First-principles data

monoclinic hafnium oxide, lithium interstitial next to a calcium atom occupying a hafnium lattice site, charge 0, spin 1/2, about C1 symmetry, nucleus: Hf with 7 O at 2.04 to 2.24 Å, 3.43 Å from the atom with the most spin / r2SCAN on HSE06 geometries (remark: this charge is never the stable one) / integrated spin magnetization in the atom's Voronoi volume -0.004 electrons
4H-SiC (P63mc), Ga on Si's site next to Mg on Si's site, 4H polytype, charge -1, spin 1, on the hexagonal site of Si and the quasi-cubic site of Si, about C1 symmetry, nucleus: Si with 4 C at 1.81 to 1.89 Å, 1.81 Å from the atom with the most spin / DFT-HSE06 (remark: the ground state is unsure) / integrated spin magnetization in the atom's Voronoi volume 0.004 electrons / integrated s spin density inside the atomic PAW sphere -0.004 electrons / site-projected net spin of p character (PAW sphere) -0.007 electrons / integrated d spin density inside the atomic PAW sphere 0.011 electrons
silicon, sulfur on a lattice site next to gallium on a lattice site, charge 0, spin 1/2, about C3v symmetry, nucleus: Si with 4 Si at 2.36 to 2.37 Å, 5.88 Å from the atom with the most spin, mean of 6 alike / DFT-HSE06 (remark: probably depends on the cell's size) / integrated spin magnetization in the atom's Voronoi volume 0.008 electrons / integrated s spin density inside the atomic PAW sphere 0.002 electrons / site-projected net spin of p character (PAW sphere) 0.001 electrons